## N hopping along Si⁰-Si²⁺-O at a Si(001)/SiO2 interface, model B (entry 30: Si-Si 2.37 Å, Si-O-Si 143°) at +0.4% strain
PET-MAD (a learned potential) results
final-state energy relative to the initial state of the hop: 3.81 eV
activation barrier E$_a$ for the diffusion jump: 4.56 eV